According to RPBE, the coincidence interface of RuAl(110) with Ti-terminated TiN(111) (matched at 13:21 surface cells, rotated by 11.3°, TiN strained by 1.7% and -1.2%) (remark: not checked against measurements; an idealized interface) has a work of cleaving inside the RuAl, leaving its interfacial layer attached of 3.51 J/m^2.